{"compound": "Be2MnN2", "space_group": "I4/mmm", "method": "r²SCAN+rVV10", "theoretical energy band gap [eV]": 0.20}
{"compound": "Pr2Cu4As5", "space_group": "I4/mmm", "method": "r2SCAN", "remark": "4f levels left out", "theoretical energy band gap [eV]": 0.00}
{"compound": "U4Ir7Be6", "space_group": "Im-3m", "method": "r2SCAN", "theoretical energy band gap [eV]": 0.00}
{"compound": "CsLiZn2Br6", "space_group": "I4/mcm", "method": "DD-RSH-CAM with spin-orbit coupling", "theoretical energy band gap [eV]": 7.30}
{"compound": "Li3AlS3", "space_group": "C2", "method": "G0W0 with spin-orbit coupling", "theoretical energy band gap [eV]": 5.81}
{"compound": "CsTl2F3", "space_group": "I4/mmm", "method": "HSE06", "theoretical energy band gap [eV]": 3.92}
{"compound": "BiAs9Te6", "space_group": "R3m", "method": "r²SCAN+rVV10", "theoretical energy band gap [eV]": 0.00}
{"compound": "Ti5BSb3", "space_group": "P63/mcm", "method": "r2SCAN", "theoretical energy band gap [eV]": 0.00}
{"compound": "KSi", "space_group": "P-43n", "method": "HSE06", "theoretical energy band gap [eV]": 1.82}
{"compound": "TiI2F2", "space_group": "R3", "method": "HSE06", "theoretical energy band gap [eV]": 1.96}
{"compound": "VOsP", "space_group": "Pnma", "system": "no spin", "method": "r2SCAN", "theoretical energy band gap [eV]": 0.00}
{"compound": "Cu2Cd3P10", "space_group": "R3m", "method": "PBE", "theoretical energy band gap [eV]": 0.87}
{"compound": "K2TiSe3", "space_group": "Cmc21", "method": "PBE", "theoretical energy band gap [eV]": 0.87}
{"compound": "Cs2LuBr5", "space_group": "Pnma", "method": "HSEsol", "theoretical energy band gap [eV]": 5.31}
{"compound": "Fe2TiO5", "space_group": "C2/c", "method": "HSE06", "theoretical energy band gap [eV]": 3.45, "lab value": "Fe2TiO5 (Cmcm): band gap 2.2 eV (n-type)"}
{"compound": "URuP", "space_group": "Pnma", "method": "r2SCAN", "theoretical energy band gap [eV]": 0.00}
{"compound": "Ba12Cl5F19", "space_group": "P-62m", "method": "DD-r²SCANH with spin-orbit coupling", "theoretical energy band gap [eV]": 9.51}
{"compound": "IrSbAs", "space_group": "P2_1/c", "method": "r2SCAN", "theoretical energy band gap [eV]": 0.25, "lab value": "IrSbAs (phase not stated): band gap 0.4 eV (ceramic, approximate thermal gap, sintered sample, data up to 800 K, resistivity versus temperature)"}
{"compound": "RbBaAlF6", "space_group": "F-43m", "method": "DD-r²SCANH with spin-orbit coupling", "theoretical energy band gap [eV]": 13.67}
{"compound": "Cs2NiPt2Se4", "space_group": "Fmmm", "method": "HSE06", "theoretical energy band gap [eV]": 1.81}
{"compound": "Sc3CrN4", "space_group": "Pm-3m", "method": "PBE", "theoretical energy band gap [eV]": 0.66}
{"compound": "CaAg4SnTe4", "space_group": "P4mm", "method": "HSEsol", "theoretical energy band gap [eV]": 0.15}
{"compound": "Al2Si3O8(OH)2·H2O", "space_group": "P1", "method": "HSE06", "theoretical energy band gap [eV]": 7.15}
{"compound": "SrCaP2Se6", "space_group": "P-1", "method": "HSEsol", "theoretical energy band gap [eV]": 3.14}
{"compound": "InHfSe3", "space_group": "P-3m1", "method": "HSE06", "theoretical energy band gap [eV]": 1.26}
{"compound": "AcAlCl6", "space_group": "R3", "method": "HSE06", "theoretical energy band gap [eV]": 6.30}
{"compound": "δ-AlO(OH)", "space_group": "Pmn2_1", "method": "HSE06+D3", "theoretical energy band gap [eV]": 8.17}
{"compound": "CsGaB2O5", "space_group": "Fdd2", "method": "r²SCAN+rVV10", "theoretical energy band gap [eV]": 5.05}
{"compound": "Li2Pd", "space_group": "Fm-3m", "method": "r2SCAN", "theoretical energy band gap [eV]": 0.00}
{"compound": "Tl2Al4Te9", "space_group": "C2/m", "method": "HSE06", "theoretical energy band gap [eV]": 1.51}
{"compound": "CaBe2Sb2", "space_group": "P-3m1", "method": "HSE06", "theoretical energy band gap [eV]": 0.75}
{"compound": "ScInN2", "space_group": "Pna2_1", "method": "HSE06", "theoretical energy band gap [eV]": 3.06}